Simulation summary

We ran LAK on r2SCAN geometries on an O atom (neighbours Zn at 1.97 Å (which has 4 O), In at 2.14 Å (3 O), In at 2.19 Å (6 O), In at 2.25 Å (5 O); 2.92 Å from the defect) at an O vacancy holding one H (charge 0; as H on metal; the missing O was bonded to 2 In and 2 Zn; nearest metals Zn at 1.8 Å, Zn at 2.0 Å, Ga at 3.3 Å, In at 3.3 Å and In at 3.4 Å) in amorphous InGaZnO4 of low density (5.24 g/cm³) (remark: not checked against measurements; a learned potential made the glass; it may ionize in a larger cell; this form is never the stable one in HSE06) and found that its isotropic hyperfine interaction constant of the ¹⁷O nucleus is -107 MHz, its smallest-magnitude ¹⁷O A-tensor principal component is -90.0 MHz, its intermediate-magnitude principal value of the ¹⁷O hyperfine tensor is -91.0 MHz and its principal value of A(¹⁷O) with the largest magnitude is -139 MHz. We ran r2SCAN on an O atom (neighbours Zn at 1.88 Å (which has 4 O), In at 2.06 Å (3 O), In at 2.14 Å (5 O); 2.91 Å from the defect) at an O vacancy with one H 3.6 Å away (charge 0; as H on metal; the missing O was bonded to 2 In and 2 Zn; the metals nearest to the vacant site are In at 1.9 Å, In at 2.2 Å, Zn at 2.3 Å, Zn at 2.5 Å and In at 3.5 Å) in amorphous oxide with a metal composition of In:Ga:Zn = 1:1:4 (remark: not checked against measurements; a learned potential made the glass; it may ionize in a larger cell; this form is never the stable one in HSE06) and found that its isotropic hyperfine interaction constant of the ¹⁷O nucleus is -62.3 MHz, its smallest-magnitude ¹⁷O A-tensor principal component is -50.1 MHz, its intermediate-magnitude principal value of the ¹⁷O hyperfine tensor is -50.4 MHz and its principal value of A(¹⁷O) with the largest magnitude is -86.3 MHz.